1. intergranular self-diffusion of titanium along the (10-12)[1-210] symmetrical tilt boundary in its hcp phase: r²SCAN (remark: this method missed its lab check; the host has moments that may be an artifact) energy of formation of a Ti self-interstitial 1.62 eV